First-principles data

Calculations on a P-on-Si substitution (site 1 of 4) in CSi4 (C2/m, #12) (4.17% P) with PBE yield a lattice constant a of 7.032 Å, a lattice constant b of 2.557 Å, a lattice constant c of 16.13 Å, a mean distance from the doped site to its nearest neighbour of 1.827 Å and a change in volume per atom of 0.101 %. With PBE, we obtain for a Cl-on-O substitution (site 2 of 4) in YBa2Cu3O7 (Pmmm, #47) (7.14% Cl) a mean distance from the doped site to its 2 nearest neighbours of 2.321 Å and a change in volume per atom of 15.66 %. Calculations on the CuAgBr2(11-20) surface (R3m, #160) (8.1 Å film) with PBEsol yield an ionization energy of 5.5 eV. Calculations on a neutral H interstitial in monoclinic NaOH (24-atom cell, from the pure elements) with r2SCAN (remark: doubtful: it includes the strain energy of another functional's geometry) yield a defect formation energy of 2.3 eV.